First-principles data

When an In atom (bonded to 4 O; to 5 O without the defect; 2.59 Å from the defect) at an O vacancy holding two H (charge +2; as one H on metal and a hydroxyl; the missing O was bonded to 3 In and 1 Ga; nearest metals Ga at 1.9 Å, In at 2.3 Å, In at 2.4 Å, In at 2.6 Å and In at 3.5 Å) in amorphous InGaZnO4 of low density (5.53 g/cm³) is calculated with HSE06 on r²SCAN geometries (remark: such values missed their lab check, which had only other elements; a learned potential made the glass; includes a lasting rearrangement of the glass), the quadrupole coupling C_Q of ¹¹⁵In is -260 MHz.